Task: estimate the r2SCAN result for the nitrogen-nitrogen pair (N_O–N_O) in rhombohedral perovskite LaAlO₃ (most favourable atomic arrangement for each defect charge) (remark: rough, as the host's stress is far from linear; depends on the cell's size; not checked against measurements).
Answer: pressure coefficient of the transition level's height above the valence band (+4/+3) -29 meV/GPa and pressure coefficient of the transition level's depth below the conduction band (+4/+3) 23 meV/GPa